Simulation summary

| Crystal | Space group | Case | Theory | Lowest ω_opt(Γ) (< 0 if imaginary) [cm-1] |
|---|---|---|---|---|
| Mg₂Hg₄Se₅S | Cm, no. 8 | biaxially strained by +1.5% in the (100) plane | SevenNet-l3i5 (machine-learned potential) | 25.06 |